Calculated properties

At the r2SCAN molecular dynamics level, the recoil ejection of GaF from the surface of rearranged form of amorphous InGaZnO4 with OH, then modified (OH replaced by F: 6.9 per nm²) (kick along the outward normal to the group GaF as a whole with ligands that it shared with its neighbours, which has 3 Ga-O, 1 Ga-F and 1 F-In bonds to the surface and whose Ga lies 1.70 Å below the highest atom, 1.16 nm² cell at 0 K) (remark: not checked against measurements; a learned potential made the glass) shows an estimated outward kinetic energy of the ejected GaFO after a recoil of 14.17 eV of 0.26 eV and an estimated outward kinetic energy of the ejected GaFO after a recoil of 16.79 eV of 4.19 eV.